{"formula": "aqueous cleavage of the Si-Si bond of Si(SiH3)(PH2)(OH)-SiH3 (a cluster model of silicon with phosphorus) by HF2⁻", "case": "1 M etchant, 3 more waters treated explicitly, associative channel", "xc": "PBE0-D3(BJ)/SMD//B3LYP-D4", "remark": "this method missed its lab check", "Gibbs energy of the reactant complex relative to the separated reactants (25 °C) [kJ/mol]": 18.4, "Gibbs energy of the first transition state relative to the separated reactants (Si-F forms and 2 H transfers, 25 °C) [kJ/mol]": 55.2, "Gibbs energy of the intermediate relative to the separated reactants (adduct, 25 °C) [kJ/mol]": 41.4, "Gibbs energy of the second transition state relative to the separated reactants (Si-Si breaks and 3 H transfers, 25 °C) [kJ/mol]": 80.5, "Gibbs energy of the product complex relative to the separated reactants (25 °C) [kJ/mol]": -64.9}
{"formula": "aqueous cleavage of the Si-N bond of Si(OH)3-NHSiH3 (a cluster model of silicon nitride) by acetic acid", "case": "1 M etchant, 3 more waters treated explicitly, associative channel", "xc": "PBE0-D3(BJ)/SMD//B3LYP-D4", "remark": "this method missed its lab check", "Gibbs energy of the reactant complex relative to the separated reactants (25 °C) [kJ/mol]": 13.3, "Gibbs energy of the first transition state relative to the separated reactants (Si-O forms, 25 °C) [kJ/mol]": 46.3, "Gibbs energy of the intermediate relative to the separated reactants (adduct, 25 °C) [kJ/mol]": 20.5, "Gibbs energy of the second transition state relative to the separated reactants (Si-N breaks, 25 °C) [kJ/mol]": 40.0, "Gibbs energy of the product complex relative to the separated reactants (25 °C) [kJ/mol]": 0.7}
{"formula": "the aqueous cleavage of the Al-Sb bond of Al(OH)2(H2O)-SbH2 (a cluster model of AlSb) by HBr", "case": "3 further explicit waters, etchant at 1 mol/L, its parts already together, a path on which the metal first binds the new group", "xc": "LC-ωPBE-D3(BJ)/SMD//B3LYP-D4", "remark": "this method missed its lab check; includes the metal's uptake of water; the metal may hold too few waters", "Gibbs energy of the reactant complex relative to the separated reactants (25 °C) [kJ/mol]": -15.2, "Gibbs energy of the first transition state relative to the separated reactants (Al-Br forms, 25 °C) [kJ/mol]": -6.5, "Gibbs energy of the first intermediate relative to the separated reactants (with the bond whole and a new group other than water on the metal, 25 °C) [kJ/mol]": -16.0, "Gibbs energy of the second transition state relative to the separated reactants (Al-Sb breaks, 25 °C) [kJ/mol]": 27.1, "Gibbs energy of the second intermediate relative to the separated reactants (with the bond broken and a new group other than water on the metal, 25 °C) [kJ/mol]": -0.7, "Gibbs energy of the third transition state relative to the separated reactants (H transfer, 25 °C) [kJ/mol]": -0.9}
{"formula": "aqueous cleavage of the Hf-O bond of Hf(OH)3-OZr(OH)3 (a cluster model of doped or mixed HfO2) by H2O2 (keeping its O-O bond)", "case": "3 added explicit waters, c(etchant) = 1 mol/L, via initial addition of the new group to the metal", "xc": "ωB97M-V/C-PCM//B3LYP-D4", "remark": "this method missed its lab check; includes the metal's uptake of water; the metal may hold too few waters; forms with a further bridge, which can be much lower, were left out", "Gibbs energy of the reactant complex relative to the separated reactants (25 °C) [kJ/mol]": -63.5, "Gibbs energy of the first transition state relative to the separated reactants (Hf-O forms, 25 °C) [kJ/mol]": -58.6, "Gibbs energy of the first intermediate relative to the separated reactants (with the bond whole and a new group other than water on the metal, 25 °C) [kJ/mol]": -107.2, "Gibbs energy of the second transition state relative to the separated reactants (H transfer, 25 °C) [kJ/mol]": -97.5, "Gibbs energy of the second intermediate relative to the separated reactants (with the bond whole and a new group other than water on the metal, 25 °C) [kJ/mol]": -105.0, "Gibbs energy of the third transition state relative to the separated reactants (Hf-O forms and 2 H transfers, 25 °C) [kJ/mol]": -91.5}